DFT results

α-AlF3(01-12) at its sixfold site, reaction Al* + 3 F* + 2 Hacnac(g) → Al vacancy + AlF(acnac)2(g) + 2 HF(g) (acnac = 4-iminopent-2-en-2-olate) at a top Al atom (originally bonded to 6 F), 1.92 nm² cell by ωB97M-V//r²SCAN+rVV10 (remark: r2SCAN+rVV10 missed its lab check on which materials etch) -> overall ΔE per removed atom 4.63 eV
fluorinated (-111)-oriented slab of monoclinic HfO2 with 18.3 × 10¹⁴ fluorine atoms per cm², reaction Hf* + 4 F* + CH3COOH(g) → Hf vacancy + HfF3(CH3COO)(g) + HF(g) at a top Hf atom (originally bonded to 6 F; already out on the surface, 6.3 Å from its lattice site), in a rebuilt form of the surface, 1.31 nm² cell by r²SCAN+rVV10 (remark: this method missed its lab check on which materials etch; the surface has many rebuilt forms, and lower ones may exist; the surface is metastable, as it has a lower form) -> overall ΔE per removed atom 2.65 eV
(100) surface of HfF4, reaction Hf* + 4 F* + 2 iPrOH(g) → Hf vacancy + HfF2(OiPr)2(g) + 2 HF(g) at a top Hf atom (originally bonded to 6 F), 1.52 nm² cell by RPBE//r²SCAN+rVV10 (remark: r2SCAN+rVV10 missed its lab check on which materials etch) -> overall ΔE per removed atom 1.74 eV
LaCl3(10-10), reaction La* + 3 Cl* + CH3OH(g) → La vacancy + LaCl2(OCH3)(g) + HCl(g) at a top La atom (originally bonded to 8 Cl), 1.96 nm² cell by HSE06-D3(BJ)//r²SCAN+rVV10 (remark: r2SCAN+rVV10 missed its lab check on which materials etch) -> overall ΔE per removed atom 5.56 eV
five-coordinate site of GaF3(01-12), reaction Ga* + 3 F* + H2O(g) → Ga vacancy + GaF2(OH)(g) + HF(g) at a top Ga atom (originally bonded to 5 F), 2.01 nm² cell by RPBE//r²SCAN+rVV10 (remark: r2SCAN+rVV10 missed its lab check on which materials etch) -> overall ΔE per removed atom 2.46 eV
bulk SnF4 in I4/mmm, etch reaction SnF4(s) + 2 Hdmae(g) → SnF2(dmae)2(g) + 2 HF(g) (dmae = 2-dimethylaminoethoxide) by r²SCAN+rVV10 -> overall ΔE per removed atom 0.78 eV
MnCl2(10-14), reaction Mn* + 2 Cl* + 2 PF3(g) → Mn vacancy + MnCl2(PF3)2(g) at a top Mn atom (originally bonded to 5 Cl), 1.58 nm² cell by r²SCAN+rVV10 (remark: not checked against measurements) -> overall ΔE per removed atom 2.03 eV
periodic bulk crystal of CdF2 in Fm-3m, etch reaction CdF2(s) + HI(g) → CdFI(g) + HF(g) by rev-vdW-DF2//r²SCAN+rVV10 (remark: only r2SCAN+rVV10 has a lab check's verdict) -> overall ΔE per removed atom 1.32 eV
(110) surface of ZnF2, reaction Zn* + 2 F* + NMe3(g) → Zn vacancy + ZnF2(NMe3)(g) at a top Zn atom (originally bonded to 5 F), 1.65 nm² cell by ωB97M-V//r²SCAN+rVV10 (remark: not checked against measurements) -> overall ΔE per removed atom 2.76 eV
periodic bulk crystal of PbF2 in Fm-3m, etch reaction PbF2(s) + 2 HCl(g) → PbCl2(g) + 2 HF(g) by RPBE//r²SCAN+rVV10 (remark: only r2SCAN+rVV10 has a lab check's verdict) -> overall ΔE per removed atom 0.65 eV
periodic bulk crystal of CuCl2 in C2/m, etch reaction CuCl2(s) + 2 iPrOH(g) → Cu(OiPr)2(g) + 2 HCl(g) by rev-vdW-DF2//r²SCAN+rVV10 (remark: only r2SCAN+rVV10 has a lab check's verdict) -> overall ΔE per removed atom 2.71 eV
amorphous ZrF4, reaction Zr* + 4 F* + 2 Si(CH3)3(OCH3)(g) → Zr vacancy + ZrF2(OCH3)2(g) + 2 SiF(CH3)3(g) at a top Zr atom (originally bonded to 6 F), 1.39 nm² cell by r²SCAN+rVV10 (remark: this method missed its lab check on which materials etch; one site of one small amorphous model) -> overall ΔE per removed atom 2.72 eV